* reaction Ru(EtCp)(dmpd)* → Ru(cyclo[C(CHCH3)CHCHCHCH])(dmpd)* + H* on Ru(0001) precovered with 7.5 NH per nm², 1.59 nm² cell, dmpd: 2,4-dimethylpentadienyl: harmonic transition-state theory on r²SCAN+rVV10//rev-vdW-DF2 (remark: the same calculation in rev-vdW-DF2 missed its lab check on clean surfaces' barriers; may be too fast, as any rise to the separated fragments isn't counted) log10 k_fwd (s⁻¹) at 200 °C 5.4, log10 k_fwd (s⁻¹) at 300 °C 6.6, log10 k_fwd (s⁻¹) at 400 °C 7.4
* reaction Cu(CF3C(O)CC(CF3)O)(vtms)* → Cu(vtms)* + CF3C(O)CC(CF3)O* on Cu(111), vtms: vinyltrimethylsilane, SiC5H12: harmonic transition-state theory on rev-vdW-DF2 (remark: this method missed its lab check on barriers; no saddle was found on the path) log10 k_fwd (s⁻¹) at 200 °C 11.3, log10 k_fwd (s⁻¹) at 300 °C 11.8, log10 k_fwd (s⁻¹) at 400 °C 12.2
* reaction Hf(N(CH3)2)2(NH)* → Hf(N(CH3)2)2* + NH* on Hf/N-terminated HfN(100): harmonic transition-state theory on RPBE//rev-vdW-DF2 (remark: the program warned about an electronic state) log10 k_fwd (s⁻¹) at 200 °C -8.0, log10 k_fwd (s⁻¹) at 300 °C -4.3, log10 k_fwd (s⁻¹) at 400 °C -1.7, 300 °C reverse rate constant per site at unit coverages, log10(k/s⁻¹) 5.9
* SiF2N(CH3)2_ads → SiFN(CH3)2_ads + F_ads on silicon-terminated CoSi2(111): harmonic transition-state theory on RPBE//rev-vdW-DF2 log10 k_fwd (s⁻¹) at 200 °C 3.5, log10 k_fwd (s⁻¹) at 300 °C 5.2, log10 k_fwd (s⁻¹) at 400 °C 6.4, 300 °C reverse rate constant per site at unit coverages, log10(k/s⁻¹) 11.1
* elementary step Mo(CH3C(CH2)(CH3)N)(ads) → Mo(ads) + CH3C(CH2)(CH3)N(ads) on the Mo(110) surface: harmonic transition-state theory on rev-vdW-DF2 (remark: this method missed its lab check on barriers; an earlier saddle may be higher) log10 k_fwd (s⁻¹) at 200 °C 9.4, log10 k_fwd (s⁻¹) at 300 °C 10.0, log10 k_fwd (s⁻¹) at 400 °C 10.4, 300 °C reverse rate constant per site at unit coverages, log10(k/s⁻¹) 8.3
* CH2CHCH2O* dissociation to CH2CHCHO* + H* at the (111) surface of rhodium: harmonic transition-state theory on r²SCAN+rVV10//rev-vdW-DF2 (remark: the same calculation in rev-vdW-DF2 missed its lab check on barriers; the slab's lower magnetic state isn't used) log10 k_fwd (s⁻¹) at 200 °C 12.3, log10 k_fwd (s⁻¹) at 300 °C 12.4, log10 k_fwd (s⁻¹) at 400 °C 12.6, 300 °C reverse rate constant per site at unit coverages, log10(k/s⁻¹) 4.8
* the reaction Pt(CH2CHCH2)(CH2CHCH)* → Pt(CH2CHCH2)* + CH2CHCH* on Si-terminated PtSi(011) (axes b < a < c): harmonic transition-state theory on rev-vdW-DF2 (remark: this method missed its lab check on barriers; the barrier may be far too high, as the path may not begin at the reactant's lowest pose; DFT didn't follow the whole path) log10 k_fwd (s⁻¹) at 200 °C 4.1, log10 k_fwd (s⁻¹) at 300 °C 5.7, log10 k_fwd (s⁻¹) at 400 °C 6.8, 300 °C reverse rate constant per site at unit coverages, log10(k/s⁻¹) 2.6
* the reaction Ta(N(CH3)2)(NH)* → Ta(N(CH3)2)* + NH* on N-terminated ε-TaN(10-11): harmonic transition-state theory on RPBE//rev-vdW-DF2 (remark: the saddle has no imaginary mode on a rigid slab) log10 k_fwd (s⁻¹) at 200 °C 9.1, log10 k_fwd (s⁻¹) at 300 °C 9.9, log10 k_fwd (s⁻¹) at 400 °C 10.5, 300 °C reverse rate constant per site at unit coverages, log10(k/s⁻¹) 7.2